Mg2GeBr6 (P-31m) was studied in HSE06, where its computed direct gap E$_g$^dir equals 3.98 eV and its computed electronic band gap E$_g$ with SOC included equals 3.95 eV.
BaHoFe$_2$O$_5$ (Pmma, No. 51) was studied in r2SCAN+U (remark: 4f levels left out), where its computed direct gap E$_g$^dir equals 1.43 eV.
CoPuF$_6$ (R$\bar{3}$, No. 148) was studied in HSE06, where its computed direct gap E$_g$^dir equals 2.48 eV.
Within HSE06, C$_6$H$_{12}$N$_2$S$_2$ (P2$_1$/c, No. 14) is found to have a computed direct gap E$_g$^dir of 5.25 eV and a computed electronic band gap E$_g$ with SOC included of 5.18 eV.
Within r2SCAN+U, VO$_2$ (C2/c, No. 15) is found to have a computed direct gap E$_g$^dir of 0.76 eV.
Within r2SCAN, KMg4(PO4)3 (Pnnm) is found to have a computed direct gap E$_g$^dir of 5.89 eV.
Within HSE06, CsInSnI4 (I4mm) is found to have a computed direct gap E$_g$^dir of 1.23 eV, a computed electronic band gap E$_g$ with SOC included of 1.00 eV and a computed E$_g$^dir (with SOC) of 1.00 eV.
Ag$_2$Ta$_2$(P$_2$O$_7$)$_3$ (P6$_3$/m, No. 176) was studied in r2SCAN, where its computed direct gap E$_g$^dir equals 2.14 eV and its computed electronic band gap E$_g$ with SOC included equals 1.95 eV.
chopinite Mg3(PO4)2 (P21/c) was studied in HSE06, where its computed direct gap E$_g$^dir equals 7.25 eV and its computed electronic band gap E$_g$ with SOC included equals 7.05 eV.
Within r2SCAN+rVV10, K$_2$NaEuCl$_6$ (R$\bar{3}$m, No. 166) is found to have a computed direct gap E$_g$^dir of 0.51 eV.
Rb$_3$TiBr$_6$ (P2$_1$/c, No. 14) was studied in HSE06, where its computed direct gap E$_g$^dir equals 2.78 eV.
Mg3SnTe4 (I-42m) was studied in HSE06, where its computed direct gap E$_g$^dir equals 2.10 eV, its computed electronic band gap E$_g$ with SOC included equals 1.40 eV and its computed E$_g$^dir (with SOC) equals 2.01 eV.